First-principles data

r2SCAN+rVV10 run on polar Pca2₁ phase of HfO₂ with 12.5 cat.% Ce, (001) layer under equibiaxial strain of -2%, one Hf₂₈Ce₄O₆₄ special quasi-random cell, domain-wall-free switching with interchange of spacer and polar sublayers finished: volume per cation site (TS) = 33.17 Å^3, calculated band gap E_g (at the transition state) = 2.58 eV
r2SCAN+rVV10 run on wurtzite-type GaN with magnesium substituted on 8.33% and tin on 8.33% of the cation sites, stress-free, single Ga₄₀Mg₄Sn₄N₄₈ special quasirandom structure, collective polarization reversal through the hexagonal-BN-like intermediate finished: volume per cation site (TS) = 22.80 Å^3, c/a (TS) = 1.397, calculated band gap E_g (at the transition state) = 1.38 eV
r2SCAN+rVV10 run on polar orthorhombic (Pca21) Hf0.5Zr0.5O2 with Lu on 6.25% of the cation sites and compensating vacancies on 1.56% of the O sites, clamped to the polar phase's (001) plane at -2% biaxial strain, in its own lowest orientation, one quasi-random Hf15Zr15Lu2O63 cell finished: average volume per cation = 33.64 Å^3, half the trace of the in-plane stress tensor (tensile positive) = -1.2 GPa
r2SCAN+rVV10 run on antipolar orthorhombic (Pbca) HfO2 with S on 3.12% of the anion sites, Hf₃₂O₆₂S₂ periodic cell, no epitaxial constraint, relaxed lattice finished: average volume per cation = 33.48 Å^3